DFT results

At the DFT-HSE06 level, an O vacancy with added F near the interface of amorphous Al2O3 on β-Ga2O3(-201) (3.1 Å into the amorphous Al2O3 from interface 1) (remark: one site in one model; shallow levels aren't counted) shows a stable charge across the gap of β-Ga2O3 of 1 e.